{"formula": "NiNb2O6", "sg": "P42/mnm", "xc": "DFT-r2SCAN", "net spin moment [μ_B/atom]": 0.00}
{"formula": "Dy4Sn3O12", "sg": "P-1", "xc": "DFT-r2SCAN", "remark": "4f moments left out", "net spin moment [μ_B/atom]": 0.00}